Mn3Ge in Pm-3m / WC / magnetic moment: 1.25 μB per atom; vs experiment: Mn3Ge (D0_22, I4/mmm): saturation moment per atom 0.23 μB (298 K, composition Mn3.4Ge)
SrCaNbTiO6 in Pmmm / PBEsol / formation energy: -3.10 eV per atom